First-principles data

Within transition-state theory on r2SCAN+rVV10, the reaction RuO4 → RuO3* + O* at a full inhibitor layer of 1-hexyne (bound by BuCCH → C6H9* + ½ H2; 6.3 per nm²), less one molecule per cell, on bare ruthenium(0001) (1.57 nm² cell, gas at 10 Pa) (remark: not checked against measurements; a structure isn't fully relaxed; from a constrained structure, not a true saddle; the adsorbed precursor is ionized, so this holds only at about one per cell; the inhibitors move aside, over an unknown barrier; the top may be a constrained point on the way into the layer; with estimated vibrations) is found to have a base-10 logarithm of the per-site net rate in s⁻¹ at 150 °C, assuming no competing reactions of 4.3, a base-10 logarithm of the per-site net rate in s⁻¹ at 250 °C, assuming no competing reactions of 4.2 and a base-10 logarithm of the per-site net rate in s⁻¹ at 350 °C, assuming no competing reactions of 4.0.
Within transition-state theory on HSE06-D3(BJ)//r2SCAN+rVV10, the reaction O-H* + AlHMe2 → O-AlMe2* + H2 (AlHMe2 = hydridodimethylaluminium) at a full inhibitor layer of (dimethylamino)trimethylsilane (bound by SiMe3(NMe2) + H* → SiC3H9* + C2H7N; 0.7 per nm²) on methylated amorphous SiO2 with 2.8 Si-CH3/nm² and 1.4 OH/nm² (model of SiOCH) (1.45 nm² cell, gas at 10 Pa) (remark: not checked against measurements; one patch of a glass that a learned potential made; the slab may have a lower form; with estimated vibrations) is found to have a base-10 logarithm of the per-site net rate in s⁻¹ at 150 °C, assuming no competing reactions of -6.2, a base-10 logarithm of the per-site net rate in s⁻¹ at 250 °C, assuming no competing reactions of -5.3 and a base-10 logarithm of the per-site net rate in s⁻¹ at 350 °C, assuming no competing reactions of -4.7.
Within transition-state theory on optB88-vdW//r2SCAN+rVV10, the reaction O-[C3H9Si]* + Ru(EtCp)2 → O-Ru(EtCp)* + [C3H9Si]EtCp (Ru(EtCp)2 = bis(ethylcyclopentadienyl)ruthenium) at a full inhibitor layer of (dimethylamino)trimethylsilane (bound by SiMe3(NMe2) + H* → SiC3H9* + C2H7N; 2.7 per nm²), less one molecule per cell, on amorphous MoO3 with an OH density of 4.1 nm⁻², as a model of native Mo oxide (1.46 nm² cell, gas at 10 Pa) (remark: not checked against measurements; a lower path may exist; a structure isn't fully relaxed; from a constrained structure, not a true saddle; its electronic state is in doubt; one patch of a glass that a learned potential made; the final products' energy is unknown; with estimated vibrations) is found to have a base-10 logarithm of the per-site net rate in s⁻¹ at 150 °C, assuming no competing reactions of -56.8, a base-10 logarithm of the per-site net rate in s⁻¹ at 250 °C, assuming no competing reactions of -44.1 and a base-10 logarithm of the per-site net rate in s⁻¹ at 350 °C, assuming no competing reactions of -37.1.
The reaction N-H* + Ru(dmbd)(CO)3 → N-Ru(CO)3(dmbd·H)* (Ru(dmbd)(CO)3 = tricarbonyl(2,3-dimethylbutadiene)ruthenium) on NH2/H-terminated Si(100)-(2×1) (one of each per dimer, all NH2 on the same side of the dimer row) (1.18 nm² cell, gas at 10 Pa) was studied in transition-state theory on ωB97M-V//r2SCAN+rVV10 (remark: r2SCAN+rVV10 missed its lab check on sticking probabilities; a lower path may exist; the product can fall back, so it assumes a further step that takes 1 s; with estimated vibrations), where its base-10 logarithm of the per-site net rate in s⁻¹ at 150 °C, assuming no competing reactions equals -21.9, its base-10 logarithm of the per-site net rate in s⁻¹ at 250 °C, assuming no competing reactions equals -20.6, its base-10 logarithm of the per-site net rate in s⁻¹ at 350 °C, assuming no competing reactions equals -19.6 and its base-10 logarithm of the per-site net rate in s⁻¹ at 450 °C, assuming no competing reactions equals -18.9.
Within transition-state theory on r2SCAN+rVV10, the reaction Ru(tmm)(CO)3 → Ru(tmm)(CO)2* + CO (Ru(tmm)(CO)3 = tricarbonyl(trimethylenemethane)ruthenium) at a full inhibitor layer of aniline (bound by aniline → aniline*; 0.9 per nm²) on amorphous Al2O3 bearing 7.2 fluorine atoms per square nanometer (1.11 nm² cell, gas at 10 Pa) (remark: not checked against measurements; an unconfirmed saddle; one patch of a glass that a learned potential made; the slab has a lower form; with estimated vibrations) is found to have a base-10 logarithm of the per-site net rate in s⁻¹ at 150 °C, assuming no competing reactions of -14.9, a base-10 logarithm of the per-site net rate in s⁻¹ at 250 °C, assuming no competing reactions of -12.2 and a base-10 logarithm of the per-site net rate in s⁻¹ at 350 °C, assuming no competing reactions of -10.4.
Within transition-state theory on optB88-vdW//r2SCAN+rVV10, the reaction RuO4 → RuO3* + O* at a full inhibitor layer of octylphosphonic acid (bound by OctPO3H2 → PC8H18O3* + ½ H2; 5.4 per nm²) on bare copper(111) (1.48 nm² cell, gas at 10 Pa) (remark: not checked against measurements; a higher saddle may lie on the way; the inhibitors move aside, over an unknown barrier; the product can fall back, so it assumes a further step that takes 1 s; with estimated vibrations) is found to have a base-10 logarithm of the per-site net rate in s⁻¹ at 150 °C, assuming no competing reactions of -24.5, a base-10 logarithm of the per-site net rate in s⁻¹ at 250 °C, assuming no competing reactions of -22.2 and a base-10 logarithm of the per-site net rate in s⁻¹ at 350 °C, assuming no competing reactions of -20.5.
Within transition-state theory on r2SCAN+rVV10, the reaction [C4H9S]* + Ru(tmm)(CO)3 → [C4H9S]Ru(tmm)(CO)2* + CO (Ru(tmm)(CO)3 = tricarbonyl(trimethylenemethane)ruthenium) at a full inhibitor layer of butanethiol (bound by BuSH → C4H9S* + H*; 2.5 per nm²) on bare TiC(100) (1.21 nm² cell, gas at 10 Pa) (remark: not checked against measurements; a spectator ligand has slipped on or left its metal; from a constrained structure, not a true saddle; with estimated vibrations) is found to have a base-10 logarithm of the per-site net rate in s⁻¹ at 150 °C, assuming no competing reactions of -17.7, a base-10 logarithm of the per-site net rate in s⁻¹ at 250 °C, assuming no competing reactions of -14.9 and a base-10 logarithm of the per-site net rate in s⁻¹ at 350 °C, assuming no competing reactions of -13.0.
Within transition-state theory on rev-vdW-DF2//r2SCAN+rVV10, the reaction O-H* + Hf(NEtMe)4 → O-Hf(NEtMe)3* + HNEtMe (Hf(NEtMe)4 = tetrakis(ethylmethylamido)hafnium) at a full inhibitor layer of ethanol (bound by EtOH + OH* → C2H5O* + H2O; 5.9 per nm²) on amorphous HfO2 with 6.7 OH per nm² (1.19 nm² cell, gas at 10 Pa) (remark: not checked against measurements; a lower path may exist; crowded by its periodic images; from a constrained structure, not a true saddle; one patch of a glass that a learned potential made; the final products' energy is unknown; with estimated vibrations) is found to have a base-10 logarithm of the per-site net rate in s⁻¹ at 150 °C, assuming no competing reactions of -64.5, a base-10 logarithm of the per-site net rate in s⁻¹ at 250 °C, assuming no competing reactions of -53.6 and a base-10 logarithm of the per-site net rate in s⁻¹ at 350 °C, assuming no competing reactions of -46.1.
Within transition-state theory on r2SCAN+rVV10, the reaction Hf(NMe2)4 → Hf(NMe2)3* + NMe2* (Hf(NMe2)4 = tetrakis(dimethylamido)hafnium) at a full inhibitor layer of butanethiol (bound by BuSH + OH* → C4H9S* + H2O; 5.5 per nm²) on hydroxylated wz-ZnO(0001) slab with a bridging OH surface density of 5.6 nm⁻² (1.44 nm² cell, gas at 10 Pa) (remark: not checked against measurements; from a constrained structure, not a true saddle; the final products' energy is unknown; the polar slab has an unscreened field; with estimated vibrations) is found to have a base-10 logarithm of the per-site net rate in s⁻¹ at 150 °C, assuming no competing reactions of -117.4, a base-10 logarithm of the per-site net rate in s⁻¹ at 250 °C, assuming no competing reactions of -96.4 and a base-10 logarithm of the per-site net rate in s⁻¹ at 350 °C, assuming no competing reactions of -82.1.
Within transition-state theory on rev-vdW-DF2//r2SCAN+rVV10, the reaction HfCl4 → HfCl4* (between the inhibitors) at a full inhibitor layer of 3-hexyne (bound by hexyne → C6H9* + ½ H2; 3.2 per nm²), less one molecule per cell, on bare cubic TaN(100), distorted (1.54 nm² cell, gas at 10 Pa) (remark: not checked against measurements; from a constrained structure, not a true saddle; its electronic state is in doubt; the ideal slab's distortion is peculiar to this cell; the top may be a constrained point on the way into the layer; with estimated vibrations) is found to have a base-10 logarithm of the per-site net rate in s⁻¹ at 150 °C, assuming no competing reactions of 0.7, a base-10 logarithm of the per-site net rate in s⁻¹ at 250 °C, assuming no competing reactions of 0.5 and a base-10 logarithm of the per-site net rate in s⁻¹ at 350 °C, assuming no competing reactions of 0.3.
The reaction CH3SO3* → CH3* + SO2* + O* at a full inhibitor layer of methanesulfonic acid (bound by MeSO3H → CH3SO3* + ½ H2; 6.1 per nm²) on bare tungsten(110) (1.48 nm² cell) was studied in transition-state theory on optB88-vdW//r2SCAN+rVV10 (remark: r2SCAN+rVV10 missed its lab check on layers' densities and losses; faster ways of decomposing weren't searched; other bonds change too; the product can fall back, so it assumes a further step that takes 1 s; the products may lie far above their lowest places; with estimated vibrations), where its base-10 logarithm of the per-site net rate in s⁻¹ at 150 °C, assuming no competing reactions equals -10.1, its base-10 logarithm of the per-site net rate in s⁻¹ at 250 °C, assuming no competing reactions equals -8.1, its base-10 logarithm of the per-site net rate in s⁻¹ at 350 °C, assuming no competing reactions equals -6.7 and its base-10 logarithm of the per-site net rate in s⁻¹ at 450 °C, assuming no competing reactions equals -5.7.
The reaction [C4H9S]* + TiI4 → I* + [C4H9S]TiI3* at a full inhibitor layer of butanethiol (bound by BuSH → C4H9S* + ½ H2; 5.6 per nm²), less one molecule per cell, on clean TiN(100) surface (1.78 nm² cell, gas at 10 Pa) was studied in transition-state theory on optB88-vdW//r2SCAN+rVV10 (remark: not checked against measurements; from a constrained structure, not a true saddle; in the adsorbed product the ligand only bridges to the surface; other bonds change too; the product can fall back, so it assumes a further step that takes 1 s; the reference layer relaxed to a lower form; the top is only an upper limit; the top may be a constrained point on the way into the layer; the top of the way in, as none of the reaction's own was located; with estimated vibrations), where its base-10 logarithm of the per-site net rate in s⁻¹ at 250 °C, assuming no competing reactions equals -22.8, its base-10 logarithm of the per-site net rate in s⁻¹ at 400 °C, assuming no competing reactions equals -20.7 and its base-10 logarithm of the per-site net rate in s⁻¹ at 550 °C, assuming no competing reactions equals -19.4.
Within transition-state theory on rev-vdW-DF2//r2SCAN+rVV10, the reaction Hf(NMe2)4 → C8H23HfN4* + H* (by C-H scission; Hf(NMe2)4 = tetrakis(dimethylamido)hafnium) at a full inhibitor layer of butanethiol (bound by BuSH → C4H9S* + ½ H2; 6.5 per nm²), less one molecule per cell, on clean NiAl(110) surface (0.92 nm² cell, gas at 10 Pa) (remark: not checked against measurements; a lower path may exist; a surface atom is drawn up, over an unknown barrier; from a constrained structure, not a true saddle; the final products' energy is unknown; the reference layer relaxed to a lower form; with estimated vibrations) is found to have a base-10 logarithm of the per-site net rate in s⁻¹ at 150 °C, assuming no competing reactions of -53.1, a base-10 logarithm of the per-site net rate in s⁻¹ at 250 °C, assuming no competing reactions of -44.2 and a base-10 logarithm of the per-site net rate in s⁻¹ at 350 °C, assuming no competing reactions of -38.2.
Within transition-state theory on optB88-vdW//r2SCAN+rVV10, the reaction MoF6 → MoF5* + F* at a full inhibitor layer of butylphosphonic acid (bound by BuPO3H2 → PC4H10O3* + ½ H2; 5.9 per nm²) on bare molybdenum(110) (1.54 nm² cell, gas at 10 Pa) (remark: not checked against measurements; a structure isn't fully relaxed; each molecule is taken to wait as the bound ion; from a constrained structure, not a true saddle; its electronic state is in doubt; the adsorbed precursor is ionized, so this holds only at about one per cell; the final products' energy is unknown; the inhibitors move aside, over an unknown barrier; with estimated vibrations) is found to have a base-10 logarithm of the per-site net rate in s⁻¹ at 250 °C, assuming no competing reactions of -49.6, a base-10 logarithm of the per-site net rate in s⁻¹ at 400 °C, assuming no competing reactions of -37.1 and a base-10 logarithm of the per-site net rate in s⁻¹ at 550 °C, assuming no competing reactions of -30.1.
The reaction HfCp(OMe)3 → Hf(C5H5)(OMe)2* + OMe* (HfCp(OMe)3 = (cyclopentadienyl)trimethoxohafnium) on disordered RuO2 layer on Ru(0001), with 3.8 OH per nm² (a model of ruthenium's native oxide) (1.57 nm² cell, gas at 10 Pa) was studied in transition-state theory on r2SCAN+rVV10 (remark: this method missed its lab check on sticking probabilities; includes a change of the surface's moments; includes a rearrangement of the surface; one patch of a glass that a learned potential made; the product can fall back, so it assumes a further step that takes 1 s; the saddle may be that of another motion; with estimated vibrations), where its base-10 logarithm of the per-site net rate in s⁻¹ at 150 °C, assuming no competing reactions equals -12.7, its base-10 logarithm of the per-site net rate in s⁻¹ at 250 °C, assuming no competing reactions equals -10.4, its base-10 logarithm of the per-site net rate in s⁻¹ at 350 °C, assuming no competing reactions equals -8.8 and its base-10 logarithm of the per-site net rate in s⁻¹ at 450 °C, assuming no competing reactions equals -9.1.
Within transition-state theory on rev-vdW-DF2//r2SCAN+rVV10, the reaction MoH(C5H5)2* + H2 → MoH2(C5H5)2* + H* (with that H on an atom that held the fragment, and then MoC10H12 leaves to the gas) on product state of O-H* + MoCp2H2 → O-MoH(C5H5)2* + H2 on a-TiO2 at 4.1 OH nm⁻² (1.46 nm² cell, gas at 10 Pa) (remark: not checked against measurements; an approximate top, which may be no true saddle; an upper limit; one patch of a glass that a learned potential made; with estimated vibrations) is found to have a base-10 logarithm of the per-site net rate in s⁻¹ at 150 °C, assuming no competing reactions of -4.6, a base-10 logarithm of the per-site net rate in s⁻¹ at 250 °C, assuming no competing reactions of -3.0, a base-10 logarithm of the per-site net rate in s⁻¹ at 350 °C, assuming no competing reactions of -1.8 and a base-10 logarithm of the per-site net rate in s⁻¹ at 450 °C, assuming no competing reactions of -1.0.
Within transition-state theory on rev-vdW-DF2//r2SCAN+rVV10, the reaction O-H* + Ru(EtCp)2 → O-Ru(EtCp)* + EtCpH (Ru(EtCp)2 = bis(ethylcyclopentadienyl)ruthenium) on GaN(0001) with 0.75 ML OH + 0.25 ML H2O on the surface Ga atoms (1.05 nm² cell, gas at 10 Pa) (remark: this method missed its lab check on sticking probabilities; a lower path may exist; the polar slab has an unscreened field; the slab has a lower form) is found to have a base-10 logarithm of the per-site net rate in s⁻¹ at 150 °C, assuming no competing reactions of -23.4, a base-10 logarithm of the per-site net rate in s⁻¹ at 250 °C, assuming no competing reactions of -19.2, a base-10 logarithm of the per-site net rate in s⁻¹ at 350 °C, assuming no competing reactions of -16.4 and a base-10 logarithm of the per-site net rate in s⁻¹ at 450 °C, assuming no competing reactions of -14.3.
The reaction Ru(EtCp)* + H2 → RuH* + EtCpH on a-Ta2O5/O-Ru(EtCp)* with 4.7 OH nm⁻², formed via O-H* + Ru(EtCp)(NC4H4) → O-Ru(EtCp)* + pyrrole (1.27 nm² cell, gas at 10 Pa) was studied in transition-state theory on ωB97M-V//r2SCAN+rVV10 (remark: not checked against measurements; a lower path may exist; one patch of a glass that a learned potential made; the product can fall back, so it assumes a further step that takes 1 s; the slab has a lower form), where its base-10 logarithm of the per-site net rate in s⁻¹ at 150 °C, assuming no competing reactions equals -16.7, its base-10 logarithm of the per-site net rate in s⁻¹ at 250 °C, assuming no competing reactions equals -13.9, its base-10 logarithm of the per-site net rate in s⁻¹ at 350 °C, assuming no competing reactions equals -10.4 and its base-10 logarithm of the per-site net rate in s⁻¹ at 450 °C, assuming no competing reactions equals -8.0.
Within transition-state theory on optB88-vdW//r2SCAN+rVV10, the reaction C4H9S* → C4H8 + SH* at a full inhibitor layer of butanethiol (bound by BuSH + OH* → C4H9S* + H2O; 5.7 per nm²) on wurtzite CoO(0001) with 5.7 bridging OH per nm² (a model of cobalt's native oxide) (1.40 nm² cell) (remark: r2SCAN+rVV10 missed its lab check on layers' densities and losses; a lower path may exist; a structure isn't fully relaxed; this method nearly closes the oxide's gap) is found to have a base-10 logarithm of the per-site net rate in s⁻¹ at 150 °C, assuming no competing reactions of -7.5, a base-10 logarithm of the per-site net rate in s⁻¹ at 250 °C, assuming no competing reactions of -3.5, a base-10 logarithm of the per-site net rate in s⁻¹ at 350 °C, assuming no competing reactions of -0.7 and a base-10 logarithm of the per-site net rate in s⁻¹ at 450 °C, assuming no competing reactions of 1.3.
Within transition-state theory on optB88-vdW//r2SCAN+rVV10, the reaction MoH(C5H5)2* + H2 → MoH2(C5H5)* + CpH on β-Si3N4(0001) with 6.0 OH and 6.0 NH per nm², carrying the product of O-H* + MoCp2H2 → O-MoH(C5H5)2* + H2 (1.50 nm² cell, gas at 10 Pa) (remark: not checked against measurements; the slab has a lower form; with estimated vibrations) is found to have a base-10 logarithm of the per-site net rate in s⁻¹ at 150 °C, assuming no competing reactions of -20.7, a base-10 logarithm of the per-site net rate in s⁻¹ at 250 °C, assuming no competing reactions of -16.3, a base-10 logarithm of the per-site net rate in s⁻¹ at 350 °C, assuming no competing reactions of -13.3 and a base-10 logarithm of the per-site net rate in s⁻¹ at 450 °C, assuming no competing reactions of -11.1.
The reaction C5H13O3Si* + H2O → C5H14O3Si + OH* at a full inhibitor layer of trimethoxy(propyl)silane (bound by Si(nPr)(OMe)3 + H* → SiC5H13O2* + CH4O; 2.0 per nm²) on amorphous WO3 with an OH density of 4.1 nm⁻², as a model of native W oxide (1.46 nm² cell, gas at 10 Pa) was studied in transition-state theory on ωB97M-V//r2SCAN+rVV10 (remark: r2SCAN+rVV10 missed its lab check on layers' densities and losses; a higher saddle may lie on the way; one patch of a glass that a learned potential made; with estimated vibrations), where its base-10 logarithm of the per-site net rate in s⁻¹ at 150 °C, assuming no competing reactions equals -15.1, its base-10 logarithm of the per-site net rate in s⁻¹ at 250 °C, assuming no competing reactions equals -12.2, its base-10 logarithm of the per-site net rate in s⁻¹ at 350 °C, assuming no competing reactions equals -10.2 and its base-10 logarithm of the per-site net rate in s⁻¹ at 450 °C, assuming no competing reactions equals -8.7.
Within transition-state theory on HSE06-D3(BJ)//r2SCAN+rVV10, the reaction HfCl4 → HfCl3* + Cl* (opening one of the surface's Si-Si bonds) on Si0.5Ge0.5(100), with OH on each dimer's Si and H on its Ge, on alternate sides of the row (1.22 nm² cell, gas at 10 Pa) (remark: r2SCAN+rVV10 missed its lab check on sticking probabilities; a lower path may exist; one random arrangement of the alloy; the product can fall back, so it assumes a further step that takes 1 s; with estimated vibrations) is found to have a base-10 logarithm of the per-site net rate in s⁻¹ at 150 °C, assuming no competing reactions of -29.7, a base-10 logarithm of the per-site net rate in s⁻¹ at 250 °C, assuming no competing reactions of -25.1, a base-10 logarithm of the per-site net rate in s⁻¹ at 350 °C, assuming no competing reactions of -23.2 and a base-10 logarithm of the per-site net rate in s⁻¹ at 450 °C, assuming no competing reactions of -21.9.